First-principles data

## a free-standing (110) film of 6 cation layers cut from tetragonal (P42/nmc) ZrO2, indexed on a 3.6 × 3.6 × 5.2 Å cell, with 1 H2O taken up on each face per 26 Å² cell
one-shot HSE06 on r²SCAN+rVV10 orbitals and geometries results
remark: this method missed its lab check; it may have no barrier to the lower form; sensitive to the arrangement of H; only metastable; the k-mesh can miss a band edge
E$_{vac}$ − E$_{VBM}$(bulk) on the side with the higher vacuum level: 7.92 eV
ionisation potential from the bulk valence band maximum at the lower-vacuum-level face: 7.83 eV

## Ge(OH)⁻ + O dissociation channel of electron attachment to an isolated GeO(OH) molecule
CCSD(T)//ωB97X-D3(BJ) results
remark: not checked against measurements
thermodynamic energy threshold E$_{thr}$ at 0 K: 3.51 eV

## HfZrO$_4$ (HZO) (space group Cmmm, no. 65), point defect $\mathrm{Er_{Zr}}$
r2SCAN meta-GGA results
non-4f unpaired-electron count for net charge 0: 1
non-4f unpaired-electron count for net charge -1: 0.0

## Sr-for-Hf substitution at the (010)-plane 180° ferroelectric domain wall in o-phase (Pca2_1) HfO$_2$, locally Pbca wall with tetragonal-mode reversal but no polar-layer shift, moving with O going through the metal plane, one q = -2 defect per 106 Å² of wall, located at (0, 0, 0) in the non-polar parent cell
PBEsol on r²SCAN+rVV10 geometries results
remark: not checked against measurements
clean-wall barrier for an equal wall area: 1.488 eV

## TaI$_2$* + NH$_2$* formation from Ta(NH$_2$)I$_2$* on the (10$\bar{1}$1) plane of ε-TaN with a terminating N layer
RPBE//rev-vdW-DF2 results
E$_{TS}$ − E$_{IS}$, with the adsorbed reactant as initial state: 0.76 eV

## reaction Ru(C6H6)* → Ru(cyclo[CCHCHCHCHCH])* + H* on Ru(10-15)
harmonic transition-state theory on RPBE//rev-vdW-DF2 results
remark: the barrier may be too low, as DFT didn't follow the whole path
log10(k$_f$/s⁻¹) at 200 °C: 2.0
log10(k$_f$/s⁻¹) at 300 °C: 3.9
log10(k$_f$/s⁻¹) at 400 °C: 5.3
log10(k$_{rev}$/s⁻¹) at 300 °C, per site at unit coverages: 4.9

## an isolated pair of neutral C and Mn atoms, lowest electronic state found, the interaction energy over the bare nuclei's repulsion
scalar-relativistic r²SCAN results
remark: not checked against measurements
interatomic screening function at 1.4 Å separation: -0.00188

## bare (110)-oriented molybdenum surface, surface Mo atom (bonded to 10 Mo, and to C and Al of the adsorbate; 0.1 Å above the adsorbate-free surface's top heavy atom) beside reacted AlMe2Cl (split into C2H6Al (on Mo) and Cl (on Mo)), surface coverage 0.89 nm⁻²
r²SCAN on r²SCAN+rVV10 geometries results
remark: other products may be lower
ground-state QTAIM charge of Mo: 0.07 e
Bader charge of Mo with the core hole (hole charge included): -0.39 e

## 4-cation-layer unsupported (101) slab of anatase TiO$_2$ (space group I41/amd), bare surfaces
r²SCAN+rVV10 results
remark: not checked against measurements
surface stress σ$_s$ parallel to the 3.77 Å side of the cell (+ tensile, − compressive): 2.22 N/m
surface stress σ$_s$ perpendicular to the 3.77 Å cell vector (negative if compressive): 0.43 N/m
magnitude of the shear component of the surface stress along the 3.77 Å axis: 0.01 N/m

## SiO$_2$ film on Si$_3$N$_4$, N atom (bonded to 3 Si at 1.71 to 1.77 Å; 1.7 Å from the defect's centre; 5.0 Å into the amorphous Si3N4 from the interface) at a Si dangling bond (backed by three N) (charge +1; 6.4 Å into the amorphous Si3N4 from the interface) in a stack
PBEsol ΔSCF on HSE06 geometries results
remark: atoms' shifts narrowly missed their lab check; one small model of the interface
core-level shift (CLS) of N 1s from its mean binding energy inside the pristine (defect-free) amorphous Si$_3$N$_4$: 1.02 eV
initial-state part of ΔE$_B$(N 1s) w.r.t. the mean E$_B$ of interior sites in amorphous Si$_3$N$_4$ with the defect absent: 1.04 eV
final-state contribution to the N 1s core-level shift relative to the mean line inside defect-free amorphous Si$_3$N$_4$: -0.02 eV

## the aqueous cleavage of the Zn-O bond of Zn(OH)(H2O)2-OZn(OH)(H2O)2 (a cluster model of an oxide of In, Ga, Zn or Sn, such as IGZO or ITO) by two HF, 3 further explicit waters, etchant at 1 mol/L, its parts already together, a path on which the metal first binds the new group
ωB97M-V/SMD//B3LYP-D4 results
remark: this method missed its lab check; the metal has fewer neighbors than in many solids, so may react far more easily than its film; the metal may hold too few waters; ωB97M-V's barriers on metals are below measured ones; forms with a further bridge, which can be much lower, were left out
Gibbs free energy of activation ΔG‡ at 25 °C for the greatest climb from the reactants or any previously reached minimum (whether or not on the path): 32.7 kJ mol⁻¹
log10 of the reaction rate per bond in 1/s from the Eyring equation at 25 °C with the preassociated etchant complex at 1 M: 7.1

## the gas-phase dissociation ScCl2(OMe) → ScCl2 + OCH3
PBE0-D3(BJ)//ωB97X-D3(BJ) results
remark: not checked against measurements
dissociation energy at 0 K: 4.97 eV

## Al(CH$_3$CH(CH$_2$)CH$_3$)2Cl on Al/Rh-terminated RhAl(110)
rev-vdW-DF2 results
remark: this method missed its lab check; an adsorbate has partly split
adsorption energy E$_{ads}$ (negative = bound): -2.11 eV
energy of formation from Al(s), CH$_4$(g), HCl(g) and H$_2$(g): 1.90 eV

## Cu_Pd substitutional defect in amorphous Pd$_{80}$Si$_{20}$, averaged over the different sites
PBEsol on r²SCAN geometries results
remark: not checked against measurements; a learned potential made the glass
substitution energy relative to bulk Cu and bulk Pd: 0.37 eV

## HfO$_2$:Y,Nb (3.12 and 3.12 cat%, respectively) in the monoclinic P21/c phase, fully relaxed, single Hf$_{30}$YNbO$_{64}$ SQS
DFT (PBEsol) results
remark: not checked against measurements
smallest of the three pseudocubic lattice parameters: 5.103 Å
intermediate edge length of the pseudocubic cell: 5.180 Å
largest pseudocubic lattice parameter: 5.275 Å

## a-Si$_3$N$_4$ surface at coverages of 4.3 nm⁻² for NH$_2$ and 4.3 nm⁻² for NH, Hf atom (in C6H18HfN3; bonded to 3 N, and to 2 N of the surface) of the adsorbed product of the step N-H* + Hf(NMe2)4 → N-Hf(NMe2)3* + HNMe2, surface coverage 0.86 nm⁻²
r²SCAN+rVV10 results
remark: one small patch, and a learned potential made the glass; the surface is metastable, as it has a lower form; the product may have lower forms
shortest Hf–N bond: 2.02 Å
longest Hf–N bond: 2.22 Å
shortest Hf(adsorbate)–N(surface) bond length: 2.09 Å
maximum Hf–N bond distance to the substrate: 2.33 Å
z coordinate relative to the highest non-hydrogen atom of the slab without adsorbate: 0.1 Å